{"formula": "6H-ZnS", "case": "point defect In_{Zn}, Wyckoff position 2b at (1/3, 2/3, 0.17)", "xc": "DD-RSH-CAM", "remark": "further charges may be stable", "(1+/1-) CTL above the VBM [eV]": 3.72, "(1+/1-) CTL below the CBM [eV]": 0.39}